When Heusler Co₂FeGe [Fm3̄m] is calculated with DFT (PBE) (remark: doubtful), the density of states within about 0.2 eV of the Fermi energy is 0.703 states/eV per atom and the spin polarization near EF is -45.98 %.

We ran DFT (PBE) on AgCu₅Sn₂ [Pm] (uniaxial strain ∥ [001]: +2.4%, transverse dimensions constant) and found that its density of states within about 0.2 eV of the Fermi energy is 0.278 states/eV per atom, its strain energy is 3.818 meV/atom and its tension-positive uniaxial stress is 3.141 GPa.

We ran DFT (PBEsol) on NiAs-type SnCu [P63/mmc] (+1% uniaxial strain along [0001], other dimensions held) and found that its density of states within about 0.2 eV of the Fermi energy is 0.319 states/eV per atom, its mean magnitude of the group velocity on the Fermi surface is 11.19 10⁵ m/s, its strain energy is 1.076 meV/atom and its tension-positive uniaxial stress is 1.764 GPa.

We ran RPBE on CrTiMoN₃ [P3m1] (in the unit cell of CrTiZrN₃) and found that its density of states within about 0.2 eV of the Fermi energy is 0.484 states/eV per atom, its spin polarization near EF is -8.33 % and its largest atomic spin magnetic moment is 2.354 μB.